Computed values

| formula | space group | system | theory | remark | result |
|---|---|---|---|---|---|
| MgScYAl | F-43m | - | PBEsol | - | density 3.464 g/cm³; mean distance to the nearest neighbour 3.066 Å; lattice constant a 7.081 Å; mean distance from the Sc site to its 8 nearest neighbours 3.066 Å |
| CaPb3Ga4O10 | P1 | - | r2SCAN | - | mean electronic relative permittivity 4.987; long-wavelength refractive index (mean over directions) 2.233 |
| NiAsTe | Pmn2_1 | - | HSE06 | - | volume 19 Å³ per atom |
| MgCdO2 | R3m | +3.6% (0001) biaxial strain | r2SCAN | - | lattice constant a 3.494 Å; lattice constant c 16.61 Å; density 4.786 g/cm³; mean distance to the nearest neighbour 2.043 Å; shortest distance from O to its first shell of neighbours 1.950 Å; longest distance from O to its first shell of neighbours 2.220 Å |
| AgGa2Ge | P4/mmm | - | HSE06 | - | formation energy 0.2 eV per atom |
| BaSi2 | P6/mmm | +0.5% uniaxial strain along [11-20] | r2SCAN | - | lowest optical phonon at the zone centre (negative if imaginary) -89.47 cm⁻¹ |
| LaCu2Ga3 | P6/mmm | -0.8% (10-10) biaxial strain | HISS | - | volume 17 Å³ per atom |
| TaNbMoP3 | R3 | - | PBEsol | - | lowest optical phonon at the zone centre (negative if imaginary) 169.2 cm⁻¹ |
| V2CuS4 | Imm2 | pressurized to 5 GPa | PBEsol | - | volume 16 Å³ per atom |
| Zn3Se2Te | Imm2 | - | PBEsol | - | formation energy -0.6 eV per atom |
| MnIn2S2Se2 | P1 | - | vdW-DF-cx+U | - | magnetic moment 0.7 μB per atom |
| B5Bi2As2Sb | R3m | - | PBEsol | - | bulk modulus 104 GPa |
| HfInN2 | P4/mmm | - | r2SCAN | - | density of states within about 0.4 eV of the Fermi level 0.271 states/eV per atom; highest zone-centre vibration of the computed cell 498.9 cm⁻¹; energy of mixing from HfN and InN in the Fm-3m structure 193.7 meV/atom |
| CaCN2 | R-3m | - | PBEsol | doubtful: two programs disagree under PBEsol | mean lattice thermal conductivity at 300 K 15.16 W/(m K); lattice thermal conductivity across the c axis at 300 K 15.31 W/(m K); lattice thermal conductivity along the c axis at 300 K 14.87 W/(m K); mean lattice thermal conductivity at 300 K with a single isotope of each element 15.36 W/(m K) |
| Zn2GeSiN4 | I-42m | [001] axis strained uniaxially by -3% | r2SCAN | - | lattice constant a 4.356 Å; lattice constant c 8.963 Å; density 5.615 g/cm³; mean distance to the nearest neighbour 1.834 Å; shortest distance from Si to its first shell of neighbours 1.759 Å; longest distance from Si to its first shell of neighbours 1.759 Å |
| Ru3PtNi2 | P3m1 | - | vdW-DF | - | formation energy 0.0 eV per atom |
| La4Mg3Ga | R-3m | pressurized to 2 GPa | HSE06 | - | lowest optical phonon at the zone centre (negative if imaginary) 68.41 cm⁻¹ |
| CuHg2InTeS3 | P1 | same cell size and shape as CuHg2GaTeS3 | HISS+SOC | - | theoretical smallest direct gap 1.165 eV |
| LaAuSn | P6_3mc | +2% (0001) biaxial strain | HSE06 | - | energy relative to the unstrained cell 9.397 meV/atom; mean in-plane stress, positive in tension 2.868 GPa |
| Ga2AlAsSb2 | P3m1 | - | r2SCAN | without LO-TO splitting | highest zone-center phonon 332 cm⁻¹ |
| RaCd2P2 | P-3m1 | - | PBEsol | - | bulk modulus 56 GPa |
| Cd2SiSeS3 | P1 | - | PET-OMAD-S (machine-learned potential) | - | formation energy -0.6 eV per atom |
| BaSr3Te4 | Cmmm | - | HSE06 | - | theoretical smallest direct gap 2.425 eV |
| Cu2SbAsS8 | C2 | - | rVV10 | without LO-TO splitting | highest zone-center phonon 414 cm⁻¹ |